We ran PBEsol on As2 S1 Sc3 in Immm, no. 71 and found that its bulk modulus is 97 GPa. We ran r2SCAN+rVV10 on In2 K1 Sb2 in P6_3/mmc, no. 194 and found that its bulk modulus is 29 GPa.